Calculations on Cs2Li2GeS4 (P-1) with r2SCAN+rVV10 shifted to the HSE06 gap yield a refractive index at long wavelengths of 1.98, an electronic permittivity of 3.92, a refractive index at 589 nm of 2.04, a birefringence at long wavelengths of 0.032, a birefringence at 589 nm of 0.037 and a Abbe number of 22. With r2SCAN+rVV10, we obtain for Cs2N2Te (No. 166) a nearest neighbours (N–N) of 1.10 Å, a nearest neighbours (Cs–N) of 3.36 Å and a nearest neighbours (Cs–Te) of 3.82 Å. With DFT (r2SCAN), we obtain for Sc3CuGa5 (No. 189) a formation energy of -0.63 eV per atom. Calculations on C20H28Ag2N4O10S2 (No. 2) with r2SCAN+rVV10 yield a mean Bader charge (Ag) of 0.61 e, a mean Bader charge (C) of 0.07 e, a mean Bader charge (O) of -0.85 e, a mean Bader charge (N) of -0.22 e, a mean Bader charge (H) of 0.24 e and a mean Bader charge (S) of 0.01 e. Calculations on MoCoGa (No. 216) with DFT (r2SCAN) yield a nearest neighbours (Co–Ga) of 2.42 Å and a nearest neighbours (Mo–Co) of 2.42 Å. With r2SCAN+U, we obtain for CoVO3 (No. 2) a mean spins with what they induce (Co) of 3 μB and a mean spins with what they induce (V) of 1 μB. Calculations on Cs2IrO2F4 (No. 12) with DFT (r2SCAN) yield a nearest neighbours (Ir–O) of 1.78 Å, a nearest neighbours (Ir–F) of 1.96 Å and a nearest neighbours (Cs–F) of 3.15 Å. Calculations on IrF4 (No. 64) with r2SCAN+rVV10 yield a magnetic moment of 0.20 μB per atom.